{"compound": "GaAl6NAs6", "space_group": "No. 8", "system": "+1.2% uniaxial strain along [100]", "method": "PBEsol", "E(ε) − E(0) [meV per atom]": 0.644, "applied uniaxial stress (σ > 0 for tension) [GPa]": 0.857}
{"compound": "AlIn3Br12", "space_group": "No. 5", "system": "+0.8% biaxial strain in the (100) plane", "method": "r²SCAN+D3(BJ)", "E(ε) − E(0) [meV per atom]": 0.585, "average of the two in-plane principal stresses (tension taken as positive) [GPa]": 0.438}
{"compound": "alpha2-Ti3Al", "system": "+0.5% biaxial strain in the (11-20) plane", "method": "PBEsol", "E(ε) − E(0) [meV per atom]": 0.542, "average of the two in-plane principal stresses (tension taken as positive) [GPa]": 1.102}
{"compound": "Cd7ZnSeTe7", "space_group": "R3m", "system": "+2% biaxial strain in the (0001) plane, other dimensions held", "method": "Stillinger-Weber (force field)", "E(ε) − E(0) [meV per atom]": 8.553, "average of the two in-plane principal stresses (tension taken as positive) [GPa]": 2.041}
{"compound": "Ga2Al4P5As", "space_group": "Cm", "system": "+3% biaxial strain in the (001) plane", "method": "GFN1-xTB (tight binding)", "E(ε) − E(0) [meV per atom]": 13.64, "average of the two in-plane principal stresses (tension taken as positive) [GPa]": 3.239}
{"compound": "Sn2As2Se5", "space_group": "P-3m1", "system": "+3% shear strain between [1-100] and [0001]", "method": "rev-vdW-DF2", "E(ε) − E(0) [meV per atom]": 2.296, "σ_shear [GPa]": 0.888}
{"compound": "Cd4Zn4Se7Te", "space_group": "No. 25", "system": "+3% shear strain between [001] and [100]", "method": "Stillinger-Weber (force field)", "E(ε) − E(0) [meV per atom]": 2.350, "σ_shear [GPa]": 0.976}
{"compound": "Ti2Cu3", "space_group": "No. 63", "system": "+1.5% shear strain between [001] and [100]", "method": "MACE-MPA-0 (machine-learned potential)", "E(ε) − E(0) [meV per atom]": 0.595, "σ_shear [GPa]": 0.909}
{"compound": "AgC2N3", "space_group": "Pnma", "system": "+3% biaxial strain in the (001) plane, other dimensions held", "method": "PBEsol", "E(ε) − E(0) [meV per atom]": 0.747, "average of the two in-plane principal stresses (tension taken as positive) [GPa]": 0.453}
{"compound": "Pt5CuP", "space_group": "P4/mmm", "system": "+1.2% uniaxial strain along [100]", "method": "PET-MAD-S 1.6 (machine-learned potential)", "E(ε) − E(0) [meV per atom]": 1.098, "applied uniaxial stress (σ > 0 for tension) [GPa]": 1.956}
{"compound": "Ba2Cu2AsSbF2", "space_group": "No. 99", "system": "+1.2% biaxial strain in the (001) plane", "method": "r²SCAN", "remark": "doubtful", "E(ε) − E(0) [meV per atom]": 1.394}
{"compound": "Bi2Sb2SeTe5", "space_group": "No. 8", "system": "+1.5% shear strain between [100] and [010]", "method": "rev-vdW-DF2", "E(ε) − E(0) [meV per atom]": 0.623, "σ_shear [GPa]": 0.407}
{"compound": "GaNbO4", "space_group": "No. 12", "system": "+3% biaxial strain in the (001) plane", "method": "MACE-MPA-0 (machine-learned potential)", "E(ε) − E(0) [meV per atom]": 19.29, "average of the two in-plane principal stresses (tension taken as positive) [GPa]": 7.385}
{"compound": "SiO2", "space_group": "P6322", "system": "-1% uniaxial strain along [1-100]", "method": "MACE-MPA-0 (machine-learned potential)", "E(ε) − E(0) [meV per atom]": 0.369, "applied uniaxial stress (σ > 0 for tension) [GPa]": -0.708}
{"compound": "MgCdSn4O6", "space_group": "Pm", "system": "-1% biaxial strain in the (001) plane", "method": "r²SCAN+D3(BJ)", "E(ε) − E(0) [meV per atom]": 0.743, "average of the two in-plane principal stresses (tension taken as positive) [GPa]": -0.527}
{"compound": "Pb5SnS3Te3", "space_group": "No. 156", "system": "-2.4% uniaxial strain along [0001]", "method": "PBEsol", "E(ε) − E(0) [meV per atom]": 2.405, "applied uniaxial stress (σ > 0 for tension) [GPa]": -1.046}
{"compound": "ZrRh4Ga3", "space_group": "No. 166", "system": "+2% biaxial strain in the (0001) plane, other dimensions held", "method": "r²SCAN", "remark": "doubtful", "E(ε) − E(0) [meV per atom]": 14.80}
{"compound": "Sc3InAlN5", "space_group": "No. 160", "system": "-1.5% biaxial strain in the (10-10) plane", "method": "PET-MAD-S 1.6 (machine-learned potential)", "E(ε) − E(0) [meV per atom]": 7.170, "average of the two in-plane principal stresses (tension taken as positive) [GPa]": -7.232}
{"compound": "SiP2O6F2", "space_group": "No. 147", "system": "+1.5% biaxial strain in the (0001) plane", "method": "MACE-MPA-0+D3(BJ) (machine-learned potential)", "E(ε) − E(0) [meV per atom]": 2.159, "average of the two in-plane principal stresses (tension taken as positive) [GPa]": 1.861}
{"compound": "Pb5GeO8", "space_group": "No. 2", "system": "-1% biaxial strain in the (001) plane", "method": "rev-vdW-DF2", "E(ε) − E(0) [meV per atom]": 1.532, "average of the two in-plane principal stresses (tension taken as positive) [GPa]": -1.351}
{"compound": "CaSnC2O6", "space_group": "R-3", "system": "-1.5% biaxial strain in the (0001) plane", "method": "SevenNet-l3i5 (machine-learned potential)", "E(ε) − E(0) [meV per atom]": 1.845, "average of the two in-plane principal stresses (tension taken as positive) [GPa]": -1.440}
{"compound": "PbTi3O7", "space_group": "No. 11", "system": "-3% uniaxial strain along [010]", "method": "PET-OMat-S (machine-learned potential)", "E(ε) − E(0) [meV per atom]": 7.147, "applied uniaxial stress (σ > 0 for tension) [GPa]": -5.895}
{"compound": "InGa6P4Sb3", "space_group": "Cm", "system": "+1.5% uniaxial strain along [010], other dimensions held", "method": "PBEsol", "E(ε) − E(0) [meV per atom]": 1.819, "applied uniaxial stress (σ > 0 for tension) [GPa]": 1.728}
{"compound": "Sc4Au3Cu", "space_group": "No. 123", "system": "+1.5% biaxial strain in the (001) plane", "method": "r²SCAN", "remark": "doubtful", "E(ε) − E(0) [meV per atom]": 4.047}
{"compound": "In3GaAsSb3", "space_group": "No. 160", "system": "-0.8% biaxial strain in the (10-10) plane", "method": "BEEF-vdW", "E(ε) − E(0) [meV per atom]": 1.012, "average of the two in-plane principal stresses (tension taken as positive) [GPa]": -0.586}
{"compound": "Cu2AuGaSe4", "space_group": "No. 121", "system": "+2% biaxial strain in the (100) plane", "method": "PBEsol", "E(ε) − E(0) [meV per atom]": 1.303, "average of the two in-plane principal stresses (tension taken as positive) [GPa]": 0.595}
{"compound": "ScZn3AlO6", "space_group": "No. 160", "system": "-1.5% biaxial strain in the (11-20) plane", "method": "SevenNet-0 (machine-learned potential)", "E(ε) − E(0) [meV per atom]": 3.731, "average of the two in-plane principal stresses (tension taken as positive) [GPa]": -3.391}
{"compound": "Sc2W2BC2", "space_group": "P1", "system": "+0.8% biaxial strain in the (001) plane", "method": "SevenNet-l3i5 (machine-learned potential)", "E(ε) − E(0) [meV per atom]": 1.710, "average of the two in-plane principal stresses (tension taken as positive) [GPa]": 2.508}
{"compound": "CuSn2As3", "space_group": "No. 9", "system": "+4.5% shear strain between [100] and [010]", "method": "SOGGA11", "E(ε) − E(0) [meV per atom]": 4.028, "σ_shear [GPa]": 1.075}
{"compound": "orthorhombic BaSi2", "space_group": "No. 62", "system": "+1.5% biaxial strain in the (010) plane", "method": "PET-OMAD-S+D3(BJ) (machine-learned potential)", "E(ε) − E(0) [meV per atom]": 2.380, "average of the two in-plane principal stresses (tension taken as positive) [GPa]": 0.964}
{"compound": "Cd3HgS2Se2", "space_group": "No. 160", "system": "-0.8% biaxial strain in the (11-20) plane", "method": "Stillinger-Weber (force field)", "E(ε) − E(0) [meV per atom]": 1.244, "average of the two in-plane principal stresses (tension taken as positive) [GPa]": -0.936}
{"compound": "laitakarite (Bi4Se3)", "space_group": "No. 166", "system": "+1.2% uniaxial strain along [0001]", "method": "HSE06+D3(BJ)", "E(ε) − E(0) [meV per atom]": 0.498, "applied uniaxial stress (σ > 0 for tension) [GPa]": 0.444}